DFT results

[PBEsol on HSE06 geometries] diamond cubic Si (Fd-3m), substitutional Au adjacent to substitutional Se, charge +2, spin 1/2, about Cs symmetry, nucleus: Si with 4 Si at 2.35 to 2.36 Å, 3.74 Å from the atom with the most spin (remark: the isotropic part lacks core polarization): isotropic ²⁹Si hyperfine coupling a = -8.08 MHz, axial ²⁹Si hyperfine coupling b (A∥ = a + 2b) = -3.10 MHz